Simulation summary

monoclinic zirconium(IV) oxide (P21/c), complex of a Cl substitutional on O and a Ga substitutional on Zr, charge +1, spin 1/2, on the O site with 3 Zr at a mean 2.09 Å, about C1 symmetry by HSE (remark: this charge is never the stable one) => net spin magnetization summed over all Cl sites 0.02 electrons, net spin magnetization summed over all Ga sites 0.00 electrons, net spin magnetization summed over all O sites 1.02 electrons, net spin magnetization summed over all Zr sites -0.04 electrons